gas-phase dissociation Y(vinyl)3 → Y(vinyl)2 + C2H3 by B2GP-PLYP-D3(BJ)//ωB97X-D3(BJ) (remark: not checked against measurements) => bond dissociation energy at 0 K 3.51 eV
ligand redistribution ZrCl4(g) + GeH4(g) → ZrHCl3(g) + GeH3Cl(g) by transition-state theory with Eckart tunneling on r2SCAN-D4//ωB97X-D3(BJ) (remark: not checked against measurements) => log10 of the rate constant in cm³ molecule⁻¹ s⁻¹ (100 °C, high-pressure limit) -33.1, log10 of the rate constant in cm³ molecule⁻¹ s⁻¹ (200 °C, high-pressure limit) -28.8, log10 of the rate constant in cm³ molecule⁻¹ s⁻¹ (300 °C, high-pressure limit) -26.0, log10 of the rate constant in cm³ molecule⁻¹ s⁻¹ (400 °C, high-pressure limit) -24.0
amorphous In2O3, O atom (bonded to 4 In; 3.13 Å from the defect) at an O vacancy holding one H (charge +1; as H on metal; the missing O was bonded to 4 In; nearest metals In at 2.0 Å, In at 2.3 Å, In at 2.4 Å, In at 2.8 Å and In at 4.0 Å) by r2SCAN (remark: such values missed their lab check; a learned potential made the glass) => quadrupole coupling C_Q of ¹⁷O 3.57 MHz, field-gradient asymmetry η 0.67
splitting of surface-bound SiHCl3 into surface-bound SiHCl2 and Cl on the Ni/Si-terminated (111) face of NiSi already carrying 7.8 adsorbed nickel atoms per square nanometer, periodic surface cell of 1.16 square nanometres by harmonic transition-state theory on rev-vdW-DF2 (remark: this method missed its lab check on clean surfaces' barriers; an adsorbed state may be short-lived; only an estimate, as no saddle converged) => log10 of the backward rate constant in s⁻¹ (300 °C, per site at unit coverages) 1.0
Si-site vacancy with 2 H atoms added, near the interface of SiO2 on (001) Si0.75Ge0.25 strained to Si, d_int = 0.9 Å (in Si0.75Ge0.25, from interface #1) by r2SCAN (remark: one site in one model; shallow levels aren't counted; includes a wider rearrangement of the stack) => stable charge across the gap of Si0.75Ge0.25 0.00 e
Cu(111) substrate under thermal ALD of Cu (Cu(dmap)2 dose, then H2), doses: 10 Pa for 2 s then 100 Pa for 10 s, with 5 s purges, dmap: 1-dimethylamino-2-propoxide by a mean-field microkinetic model on r2SCAN+rVV10//rev-vdW-DF2 (worse than guessing on published processes) (remark: this model missed its lab check; deposition by the precursor itself is probably false at low temperatures; the precursor already loosens a ligand as it lands; the model has no sink for the precursor's carbon, so any that stays limits growth; unlimited, CVD-like growth from an endless supply of gas) => net Cu growth per cycle (300 °C) 82000 atoms/nm²
amorphous In-Zn-O with In:Zn = 1:2, O atom (bonded to 1 In and 3 Zn; 3.53 Å from the defect) (the higher in coupling of 2 such) at an O vacancy holding one H (charge +1; as H on metal; the missing O was bonded to 4 Zn; nearest metals Zn at 1.9 Å, Zn at 1.9 Å, Zn at 2.4 Å, Zn at 3.1 Å and Zn at 3.2 Å) by HSE06 on r2SCAN geometries (remark: such values missed their lab check; a learned potential made the glass) => quadrupole coupling C_Q of ¹⁷O 2.86 MHz
hydrogen interstitial defect in a-In-Sn-O, In/Sn = 9/1, mean across samples by DD-PBE0 + transition-state theory with r2SCAN prefactors (remark: a learned potential made the glass; the activation energy is too high, to judge by measurements on In-Ga-Zn oxides) => log10 of the defect's diffusivity in cm²/s (charge +1, at 100 °C) -17.3, log10 of the defect's diffusivity in cm²/s (charge +1, at 200 °C) -14.0, log10 of the defect's diffusivity in cm²/s (charge +1, at 300 °C) -11.8, log10 of the defect's diffusivity in cm²/s (charge +1, at 400 °C) -10.3
SiO2 (P41212), α-cristobalite structure, in shear on (011) along [100], other stresses relaxed by r2SCAN (remark: past the first instability in r2SCAN) => distance between the Si-O neighbours that the load stretches most (at 49% shear strain) 1.664 Å, distance between the Si-O neighbours that the load stretches most (at 50.7% shear strain) 1.667 Å, distance between the Si-O neighbours that the load stretches most (at 52.5% shear strain) 1.670 Å, distance between the Si-O neighbours that the load stretches most (at 56% shear strain) 1.692 Å
hydroxylated (0001) surface of wurtzite ZnO with 5.6 bridging OH groups per nm², surface Zn atom (bonded to 4 O; 1.4 Å below the adsorbate-free surface's top heavy atom) beside intact adsorbed ZnEt2, adsorbed at a surface density of 0.92 × 10¹⁴ per cm² by r2SCAN ΔSCF on r2SCAN+rVV10 geometries (remark: its lab check passed, but had no case like this; the slab has an unscreened polarization field; the slab's own field lowers the top's lines by roughly 0.2 eV against the substrate's; its calibration, in a metal, may not carry over; at best metastable, as a reacted form is lower; a bond of the surface opens) => core-level Zn 2p3/2 binding energy (from the vacuum level of the adsorbate-free surface, calibrated to one measured line) 1024.54 eV
α-gallium nitride, Be_i-Li_Ga pair, charge +1, spin 1/2, about Cs symmetry, nucleus: Ga with 4 N at 1.94 to 1.95 Å, 3.49 Å from the atom with the most spin by PBEsol on HSE06 geometries => quadrupole coupling eQVzz/h of ⁶⁹Ga -1.12 MHz, net spin on the atom (in its Voronoi cell) -0.001 electrons
polar tetragonal (P4mm) PbZr0.5Ti0.5O3(001) slab between the (001) faces of two short-circuited silver electrodes, 16 cation planes thick, ending in (Zr,Ti)O2 below and PbO above, ordered alloy, fcc Ag strained to fit the film, single domain, at the bottom electrode by r2SCAN+rVV10 (remark: this method missed its lab check; sensitive to the k-mesh; an interface reacted; includes any change in the interface's bonding) => change in the electron barrier on polarization switching (pointing away from the electrode minus toward it) 1.67 eV, effective screening length 0.098 Å
wurtzite AlN co-doped with In (16.7% of cation sites) and La (16.7% of cation sites), cell and ions relaxed to zero stress, one Al32In8La8N48 SQS cell, single ferroelectric domain by r2SCAN+rVV10 (remark: not checked against measurements) => piezoelectric constant e33 1.22 C/m², piezoelectric constant e31 -0.59 C/m², piezoelectric constant e15 -0.52 C/m², piezoelectric constant e31,f of a clamped film -1.02 C/m²
rocksalt-structured GaN with 8.33% of its cation sites taken by Li and 16.7% by Ti, unstressed, disorder represented by a single Ga36Ti8Li4N48 quasirandom cell by PBEsol (remark: not checked against measurements) => lattice constant a 4.229 Å
In-site-doped InAs (F-43m) with 2.8×10²⁰ Y atoms per cm³ (1.56% of that sublattice), ordered doping with neutral centers, lattice parameters constrained to undoped r2SCAN+rVV10 values, excluding spin-orbit coupling by TASK on r2SCAN geometries (remark: not checked against measurements) => shift of the valence band edge on doping (aligned at the host's cores) -0.030 eV, spectral weight kept by the valence band edge 98 %, share of the valence band edge on Y 0.8 %, shift of the conduction band edge on doping (aligned at the host's cores) 0.047 eV, spectral weight kept by the conduction band edge 97 %, share of the conduction band edge on Y 0.2 %
fluorinated α-Al2O3(0001), θ(F) = 15.3 nm⁻², reaction Al(NH2)* + 2 F* → Al vacancy + AlF2(NH2)(g) at a top Al atom (originally bonded to 3 O and 3 F), in-plane supercell area: 1.37 nm2 by r2SCAN+rVV10 (remark: not checked against measurements) => desorption energy of the etch product 4.91 eV
(100)-oriented CaO with a clean surface, reaction Ca* + 2 HCl(g) + NH3(g) → Ca vacancy holding 2 H + CaCl2(NH3)(g) at a top Ca atom (originally bonded to 5 O), in-plane supercell area: 1.37 nm2 by ωB97M-V//r2SCAN+rVV10 (remark: not checked against measurements) => overall reaction energy per atom removed -0.87 eV
bare Al(111), reaction Ni(CO)4 → Ni(CO)3* + CO* (dissociative adsorption), 1.10 nm² cell by r2SCAN+rVV10 (remark: this method missed its lab check on barriers; the saddle may be that of another motion) => activation barrier (from an intermediate) 0.17 eV, transition-state energy (relative to the separated reactants) -0.34 eV, reverse barrier 0.49 eV, overall barrier (largest rise from any state to a later one) 0.17 eV
TiTaN2 (I41/amd), Cd migration by the interstitial mechanism, an ordered alloy by PBEsol on r2SCAN geometries (remark: not checked against measurements) => migration barrier (along [100]) 1.11 eV, migration barrier (in all three dimensions) 1.40 eV, solution energy at the highest saddle (against bulk Cd) 13.71 eV, energy of the true interstitial above the lowest form, where it takes a host atom's site 0.13 eV, migration barrier as a true interstitial, never resting on a host atom's site 1.27 eV
aqueous [Bi(C2HO4)(H2O)6]²⁺, dodecahedral, singlet, ligand bound by 2 carboxyl O, protonated at carboxyl O; ligand, in any protonation state: oxalate by B3LYP-D4/C-PCM with no outer waters => highest harmonic wavenumber 3820 cm-1
dangling bond on a silicon atom with two Si and one O nearest neighbors, in the vicinity of the HfSiO4/Si(001) interface, 0.6 Å into the Si from interface 2, the lower (001) face of Si against HfSiO4, total charge 0, reaction: Si• + H2S → Si-SH + H by HISS (remark: one path at one site in one model; the bonds that change differ from those named; the released atom ends up bonded, not free; not checked against measurements) => reverse barrier 1.04 eV
elementary step W(CH3)6* → W(CH2)(CH3)5* + H* on the Si termination of tetragonal WSi2(112) at 18.5 nm⁻² W precoverage, periodic surface cell of 1.24 square nanometres by r2SCAN+rVV10//rev-vdW-DF2 (remark: the same calculation in rev-vdW-DF2 missed its lab check on clean surfaces' barriers; the layer is metastable; only an estimate, as no saddle converged; further bonds break past the saddle) => energy of the transition state relative to the gas-phase reactant -5.35 eV
amorphous indium gallium zinc oxide with an atomic ratio of In:Ga:Zn = 3:1:1, O atom (bonded to 3 In and 1 Zn; 2.91 Å from the defect) at interstitial H (charge -1; as a hydroxyl; nearest metals In at 2.7 Å, In at 2.7 Å, In at 2.7 Å, In at 2.8 Å and Ga at 3.1 Å) by r2SCAN (remark: not checked against measurements; a learned potential made the glass; metals trap two of the electrons, and in HSE06 such forms are almost never as stable as charge +1; includes a lasting rearrangement of the glass; without the cell's charged background, about 0.2 eV higher per unit of positive charge; with the core hole its sign may differ) => initial-state O 1s binding-energy shift (relative to its element's mean in the defect-free film) 0.66 eV, initial-state O 1s binding-energy shift (relative to the same atom without the defect) 0.09 eV
H atom transfer from adsorbed CH3OH to the Al-terminated Ni2Al3(10-11) surface, leaving CH2OH* by harmonic transition-state theory on RPBE//rev-vdW-DF2 => log10 of the forward rate constant in s⁻¹ (200 °C) -2.5, log10 of the forward rate constant in s⁻¹ (300 °C) -0.1, log10 of the forward rate constant in s⁻¹ (400 °C) 1.7, log10 of the backward rate constant in s⁻¹ (300 °C, per site at unit coverages) -3.7, log10 of the reaction probability per collision from the gas (300 °C) -12.6